{"formula": "hcp Pb", "sg": "P63/mmc", "case": "(0001) surface, 5.8 Å film", "xc": "WC", "computed bandgap [eV]": 0.00, "experiment": "bulk Pb (Fm-3m): band gap 0 eV (a metal, no gap)"}
{"formula": "rhombohedral LaNaOSe(11-20)", "sg": "R3m, No. 160", "case": "4.0-Å-thick slab", "xc": "PBE", "mean nearest-neighbour (NN) spacing [Å]": 2.340, "extent of the slab's atomic coordinates along the surface normal [Å]": 2.712, "minimum interatomic distance [Å]": 2.141}